Calculated properties

r2SCAN run on Ge₆Ti₂W (space group C222) finished: mean Bader basin volume (Ti) = 10.4 Å³, mean Bader basin volume (W) = 16.9 Å³, mean Bader basin volume (Ge) = 16.9 Å³
r2SCAN+rVV10 run on C₅H₆OS (space group P2₁/c) finished: mean Bader basin volume (C) = 10.7 Å³, mean Bader basin volume (H) = 6.5 Å³, mean Bader basin volume (O) = 13.6 Å³, mean Bader basin volume (S) = 23.9 Å³
r2SCAN run on Ge₄La₃Rh₄ (space group I4̄3m) finished: mean Bader basin volume (La) = 23.0 Å³, mean Bader basin volume (Rh) = 19.8 Å³, mean Bader basin volume (Ge) = 19.6 Å³
r2SCAN run on BiIn₅Mg₂ (space group Pbam) finished: mean Bader basin volume (Mg) = 9.0 Å³, mean Bader basin volume (In) = 29.4 Å³, mean Bader basin volume (Bi) = 38.5 Å³